Simulation summary

We ran r²SCAN+rVV10 on Co$_3$Sn$_3$As$_4$ (space group C2/c, no. 15) and found that its net magnetic moment is 0.00 μB per atom.
We ran r²SCAN+U+rVV10 on CuO (copper(II) oxide) (space group C2/c, no. 15) and found that its formation energy is -0.75 eV per atom. As measured, CuO (tenorite, C2/c) has a formation enthalpy of -156.1 kJ/mol (298.15 K).
We ran PBEsol+DMFT at 600 K with a fixed double counting, paramagnetic on NbCr$_2$C$_2$ (space group P$\bar{3}$m1, no. 164) (double counting: fixed, bands: pbesol, kelvin: 600) and found that its paramagnet's gap by DMFT is 0.0 eV, its mass enhancement by DMFT is 1.86, its electronic heat capacity coefficient γ by DMFT, per formula unit is 18.8 mJ/(mol K²), its paramagnet's largest lasting local moment along one axis by DMFT is 0.85 μB and its largest instantaneous local moment along one axis by DMFT is 2.19 μB.
When AuSe (space group C2/m) is calculated with HSE06 with spin-orbit coupling, the calculated band gap is 0.47 eV. In experiments on it, the band gap is 0.6 eV (α, bulk).
We ran r²SCAN on RbNdTc$_2$O$_6$ (space group R3, no. 146) (remark: 4f moments left out) and found that its largest atomic moment is 1.48 μB, its magnetisation is 0.00 T and its lead of parallel spins over the best other order is -314.1 meV per magnetic atom.
When InWN$_3$ (space group C2/c, no. 15) is calculated with r²SCAN, the calculated band gap is 1.80 eV.
We ran r²SCAN on V$_3$Mn (space group R$\bar{3}$m, no. 166) and found that its volume is 13.0 Å³ per atom.
When Bi$_2$ZrO$_5$ (space group P2$_1$/c, no. 14) is calculated with r²SCAN+rVV10, the density is 8.44 g/cm³, the energy above competing phases is 69 meV/atom and the cohesive energy is 5.36 eV/atom.